Task: estimate the LDA result for the neutral Br vacancy (next to 2 Ca and 1 Hg) in Ca2HgBr6 [C2/m, #12] (supercell of 27 atoms) (remark: doubtful).
Answer: net spin moment of the cell 0.500 μB and largest spin moment on one atom 0.241 μB

Q: What does r2SCAN give for Co substituting for Ga in Mg2GaSbN4 [Pmn21] (1 in 4)?
A: The net spin moment of the cell is 4 μB and the largest spin moment on one atom is 2.736 μB.

Q: What does rVV10 give for a neutral Cl-on-Ge antisite in MnGeCl4 [C2/m, #12] (supercell of 36 atoms) (remark: doubtful: the cell isn't fully relaxed)?
A: The net spin moment of the cell is 27 μB and the largest spin moment on one atom is 4.441 μB.

Task: estimate the PBEsol result for a neutral F interstitial in Ba2H3I [P-3m1] (24-atom cell).
Answer: net spin moment of the cell 1 μB and largest spin moment on one atom 0.529 μB